According to HSE06, hexagonal ordered Mg$_2$IrGe$_{0.5}$Si$_{0.5}$ (P$\bar{6}$m2) (remark: doubtful: it includes the strain energy of another functional's geometry) has a heat of formation of -0.61 eV atom⁻¹. At the vdW-DF2 level, trigonal Zr$_6$CO$_2$ (P$\bar{3}$1m) shows a heat of formation of -1.49 eV atom⁻¹. According to r²SCAN, orthorhombic Ag$_3$BrI$_2$ (Imm2) has a heat of formation of -0.46 eV atom⁻¹. According to r2SCAN+rVV10, tetragonal ZrRhPdAl (I$\bar{4}$m2) (remark: doubtful: it includes the strain energy of another functional's geometry) has a heat of formation of -0.90 eV atom⁻¹. According to LDA, tetragonal BaAg$_2$BSe$_4$ (I$\bar{4}$2m) (remark: doubtful: it includes the strain energy of another functional's geometry) has a heat of formation of -0.65 eV atom⁻¹. At the PBEsol level, tetragonal TlS (I4/mcm) shows a heat of formation of -0.21 eV atom⁻¹. As measured, it has a formation enthalpy of -52.72 kJ/mol (298 K). According to HSE06, rhombohedral Pt$_2$PdSi$_4$ (R$\bar{3}$m) (remark: doubtful: it includes the strain energy of another functional's geometry) has a heat of formation of -0.56 eV atom⁻¹. According to rMS-RPBEl, Ag3Hg2In3Te4Se4 (P2) (remark: doubtful: it includes the strain energy of another functional's geometry) has a heat of formation of -0.27 eV atom⁻¹. At the PET-OMAD-S (machine-learned potential) level, tetragonal Y$_4$N$_3$ (I4/mmm) shows a heat of formation of -1.57 eV atom⁻¹. According to r²SCAN, rhombohedral ordered PdSe$_{0.25}$S$_{1.75}$ (R3) has a heat of formation of -0.28 eV atom⁻¹. According to LDA, RuPt (R-3m) (remark: doubtful: it includes the strain energy of another functional's geometry) has a heat of formation of 0.11 eV atom⁻¹. At the revTPSS level, tetragonal Sc$_4$MoAl$_3$ (I4/mmm) shows a heat of formation of -0.36 eV atom⁻¹. At the r²SCAN level, monoclinic ordered Na$_{0.25}$Li$_{0.75}$O (Cm) shows a heat of formation of -1.42 eV atom⁻¹. According to SevenNet-l3i5 (machine-learned potential), orthorhombic ordered Hf$_3$Te$_{0.5}$S$_{0.5}$ (I222) has a heat of formation of -0.57 eV atom⁻¹. At the PBEsol level, tetragonal ordered WRu$_3$Si$_{1.5}$Ge$_{0.5}$ (I4mm) shows a heat of formation of -0.42 eV atom⁻¹. According to HSE06, orthorhombic CoPS (Pca2$_1$) (remark: doubtful: it includes the strain energy of another functional's geometry) has a heat of formation of -0.61 eV atom⁻¹. According to HSE06, tetragonal ordered CaSnSe$_{1.5}$S$_{0.5}$ (I4/mmm) has a heat of formation of -1.31 eV atom⁻¹. According to PBEsol, tetragonal Ni$_5$Cu$_4$ (I4/mmm) has a heat of formation of 0.03 eV atom⁻¹. According to HSE06, tetragonal ZrAg$_2$In (P4mm) (remark: doubtful: it includes the strain energy of another functional's geometry) has a heat of formation of -0.11 eV atom⁻¹. According to MACE-MPA-0 (machine-learned potential), orthorhombic Sc$_2$BiSbO$_8$ (Immm) has a heat of formation of -2.31 eV atom⁻¹. According to LDA, cubic ZrNi$_2$ (Fd$\bar{3}$m) (remark: doubtful: it includes the strain energy of another functional's geometry) has a heat of formation of -0.43 eV atom⁻¹. At the OFR2 level, rhombohedral MgTiN$_2$ (R$\bar{3}$m) (remark: doubtful: it includes the strain energy of another functional's geometry) shows a heat of formation of -1.58 eV atom⁻¹. At the PBEsol level, tetragonal SrZn$_2$GeSi (I4mm) shows a heat of formation of -0.37 eV atom⁻¹. According to PBEsol, orthorhombic V$_{16}$ON (Cmmm) has a heat of formation of -0.45 eV atom⁻¹.